Calculated properties

DFT (r2SCAN) run on amorphous InGaZnO4 of low density (5.53 g/cm³), In atom (bonded to 5 O; 3.92 Å from the defect) at an O vacancy holding one H (charge +1; as H on metal; the missing O was bonded to 1 Ga and 3 Zn; nearest metals Ga at 1.9 Å, Zn at 2.1 Å, Zn at 2.7 Å, Zn at 3.3 Å and Zn at 3.4 Å) (remark: such values missed their lab check, which had only other elements; a learned potential made the glass) finished: ¹¹⁵In quadrupole coupling C_Q (eQV_zz/h) = 320 MHz, asymmetry parameter η of the electric field gradient tensor = 0.50